Simulation summary

## ruthenium acetylacetonate Ru(acac)3 on ruthenium (0001) precovered with hydrogen at 5.0 atoms/nm², 1.59 nm² cell, acac: acetylacetonate
rev-vdW-DF2 results
remark: the search may have missed a lower arrangement of the layer
shortest bond from adsorbate C to surface Ru: 2.16 Å
shortest bond from adsorbate O to surface Ru: 2.04 Å
longest C-C bond length within the adsorbate: 1.52 Å
longest Ru-O bond length within the adsorbate: 2.07 Å
longest C-O bond length within the adsorbate: 1.41 Å